First-principles data

| compound | symmetry | system | functional | result |
|---|---|---|---|---|
| C49 zirconium disilicide | - | +2.4% biaxial strain in the (001) plane | PET-OMAD-S (machine-learned potential) | elastic strain energy 12.31 meV/atom; average in-plane normal stress (+ tensile, − compressive) 4.912 GPa |
| zinc-blende cadmium telluride | F-43m | -4.5% uniaxial strain along [111] | DFT (PBE) | elastic strain energy 10.82 meV/atom; uniaxial stress (tension positive) -2.061 GPa |
| Li2O | Fm-3m | +1.2% biaxial strain in the (110) plane | DFT (PBEsol) | elastic strain energy 0.996 meV/atom; average in-plane normal stress (+ tensile, − compressive) 2.238 GPa |
| tetragonal TiNbSrBaO6 | P4mm | +1.2% biaxial strain in the (001) plane | SevenNet-0 (machine-learned potential) | elastic strain energy 3.552 meV/atom; average in-plane normal stress (+ tensile, − compressive) 3.469 GPa |
| SnSi5C6 | P3m1 | -3% uniaxial strain along [0001] | r²SCAN+D3(BJ)-ATM | elastic strain energy 16.90 meV/atom; uniaxial stress (tension positive) -16.35 GPa |
| trigonal GeSi2 | P-3m1 | +1.2% biaxial strain in the (0001) plane | GFN1-xTB (tight binding) | elastic strain energy 3.287 meV/atom; average in-plane normal stress (+ tensile, − compressive) 1.891 GPa |
| orthorhombic ordered Ga0.6Al0.4As0.2Sb0.8 | Imm2 | +4.5% shear strain between [100] and [001] | PET-OMat-S (machine-learned potential) | elastic strain energy 6.899 meV/atom; σ_shear 1.698 GPa |
| HfZrGe2O8 | I-4 | -1% biaxial strain in the (001) plane | DFT (PBEsol) | elastic strain energy 3.089 meV/atom; average in-plane normal stress (+ tensile, − compressive) -4.784 GPa |
| trigonal lanthanum yttrium scandium oxide (LaYSc2O6) | P-3m1 | -1.5% biaxial strain in the (0001) plane | DFT (PBE) | elastic strain energy 5.129 meV/atom; average in-plane normal stress (+ tensile, − compressive) -3.752 GPa |
| fluorite ceria | - | +1.5% uniaxial strain along [111] | DFT (PBE) | elastic strain energy 1.117 meV/atom; uniaxial stress (tension positive) 1.934 GPa |
| rhombohedral ordered Ga0.5Al0.5N | R3m | -0.75% uniaxial strain along [11-20] | DFT (PBEsol) | elastic strain energy 0.583 meV/atom; uniaxial stress (tension positive) -2.236 GPa |
| trigonal gallium aluminum arsenide (GaAl2As3) | P3m1 | +1.2% biaxial strain in the (0001) plane | GFN1-xTB (tight binding) | elastic strain energy 2.441 meV/atom; average in-plane normal stress (+ tensile, − compressive) 1.421 GPa |
| NiClI | - | isolated sheet, -0.5% biaxial strain in its plane | SevenNet-0 (machine-learned potential) | elastic strain energy 0.381 meV/atom; avg. in-plane σ_2D (tension > 0) -0.308 N/m |
| rhombohedral ordered GaTe0.5Se0.5 | R3m | -2.25% biaxial strain in the (0001) plane | DFT (LDA) | elastic strain energy 9.154 meV/atom; average in-plane normal stress (+ tensile, − compressive) -2.498 GPa |
| orthorhombic SnSi2Ge3 | Imm2 | -1% uniaxial strain along [010] | SevenNet-l3i5 (machine-learned potential) | elastic strain energy 0.609 meV/atom; uniaxial stress (tension positive) -0.810 GPa |
| monoclinic ordered Sc0.5In0.5N | C2/m | +1.5% biaxial strain in the (001) plane | DFT (LDA) | elastic strain energy 6.626 meV/atom; average in-plane normal stress (+ tensile, − compressive) 6.234 GPa |
| greenockite (cadmium sulfide) | - | +0.75% biaxial strain in the (0001) plane | Stillinger-Weber (force field) | elastic strain energy 1.196 meV/atom; average in-plane normal stress (+ tensile, − compressive) 1.016 GPa |
| monoclinic indium gallium aluminum phosphide (In2GaAl3P6) | Cm | +2% uniaxial strain along [010] | GFN1-xTB (tight binding) | elastic strain energy 2.410 meV/atom; uniaxial stress (tension positive) 1.659 GPa |
| NaCl-type silver fluoride | - | -1.2% uniaxial strain along [001] | optB88-vdW | elastic strain energy 0.276 meV/atom; uniaxial stress (tension positive) -0.502 GPa |
| rhombohedral indium scandium zinc oxide (InScZnO4) | R3m | -3% uniaxial strain along [1-100] | MACE-MPA-0+D3(BJ) (machine-learned potential) | elastic strain energy 4.601 meV/atom; uniaxial stress (tension positive) -3.689 GPa |
| tetragonal MgPd6Au intermetallic | P4/mmm | +4.5% biaxial strain in the (110) plane, other dimensions held | PET-OMAD-S (machine-learned potential) | elastic strain energy 60.90 meV/atom; average in-plane normal stress (+ tensile, − compressive) 12.80 GPa |
| monoclinic ordered Ge0.625Si0.375 | Cm | +1.5% uniaxial strain along [100] | PET-MAD-S 1.6 (machine-learned potential) | elastic strain energy 1.852 meV/atom; uniaxial stress (tension positive) 1.860 GPa |
| orthorhombic ZrSi2O6 | C222 | +2.4% biaxial strain in the (001) plane | SevenNet-0+D3(BJ) (machine-learned potential) | elastic strain energy 5.741 meV/atom; average in-plane normal stress (+ tensile, − compressive) 2.261 GPa |
| MgCd3Zn3Se7 | R3m | +4.5% biaxial strain in the (0001) plane, other dimensions held | PET-OMat-S (machine-learned potential) | elastic strain energy 33.59 meV/atom; average in-plane normal stress (+ tensile, − compressive) 4.036 GPa |
| In3AlSb4 | Pmm2 | +0.75% biaxial strain in the (100) plane | DFT (PBEsol) | elastic strain energy 0.691 meV/atom; average in-plane normal stress (+ tensile, − compressive) 0.611 GPa |
| tetragonal ordered Ga0.5Al0.5Bi | P-4m2 | +2% uniaxial strain along [001], other dimensions held | PET-OMat-S+D3(BJ) (machine-learned potential) | elastic strain energy 2.515 meV/atom; uniaxial stress (tension positive) 1.197 GPa |
| lithium copper bromide (LiCuBr2) | - | isolated sheet, -0.5% uniaxial strain in its plane, at right angles to a shortest lattice vector | DFT (LDA) | elastic strain energy -0.002 meV/atom; 2D uniaxial stress σ (positive in tension) -0.153 N/m |
| A7 antimony | - | +3.6% biaxial strain in the (0001) plane | PET-OMat-S (machine-learned potential) | elastic strain energy 20.86 meV/atom; average in-plane normal stress (+ tensile, − compressive) 2.786 GPa |
| orthorhombic FeCo7 intermetallic | Fmmm | -3% biaxial strain in the (010) plane, other dimensions held | MACE-MPA-0 (machine-learned potential) | elastic strain energy 28.36 meV/atom; average in-plane normal stress (+ tensile, − compressive) -15.37 GPa |
| 2H-molybdenum ditelluride | - | +1% uniaxial strain along [11-20] | rev-vdW-DF2 | elastic strain energy 0.838 meV/atom; uniaxial stress (tension positive) 1.099 GPa |
| orthorhombic ordered Sn0.5Ge0.5O2 | Cmmm | +1.5% uniaxial strain along [100], other dimensions held | rigid-ion Morse (force field) | elastic strain energy 3.419 meV/atom; uniaxial stress (tension positive) 6.725 GPa |
| Mg2SnSiO6 | R3 | +1.2% uniaxial strain along [0001] | DFT (r2SCAN) | elastic strain energy 1.190 meV/atom; uniaxial stress (tension positive) 3.116 GPa |